1. monoclinic Sr$_2$Ba$_2$N$_2$FBr [P2/m, monoclinic]: WC (remark: doubtful: it includes the strain energy of another functional's geometry) energy of mixing ΔE$_{mix}$ (reference states: Ba$_4$N$_2$FBr and Sr$_4$N$_2$FBr, both in space group R-3m) 29.00 meV atom⁻¹